r2SCAN run on Mn7CuO8 in #123 (remark: not the ground state) finished: heat of formation = -1.7 eV/atom
LAK run on ScFeCr2O6 in R3 (remark: not the ground state; doubtful: it includes the strain energy of another functional's geometry) finished: heat of formation = -2.6 eV/atom
HSE06 run on WMoCo3Al3 in Pmm2 finished: heat of formation = -0.2 eV/atom
PBEsol run on RuCo4Ni5 in #156 finished: heat of formation = 0.1 eV/atom
r2SCAN run on ZrVMoGa4 in #119 finished: heat of formation = -0.4 eV/atom
N12 run on ScCuAl4Ge2 in #166 (remark: doubtful: it includes the strain energy of another functional's geometry) finished: heat of formation = -0.2 eV/atom
SCAN+rVV10 run on SnSiO3 in P2/c finished: heat of formation = -2.4 eV/atom
OFR2 run on Cs2PtTe2 in #71 (remark: doubtful: it includes the strain energy of another functional's geometry) finished: heat of formation = -0.9 eV/atom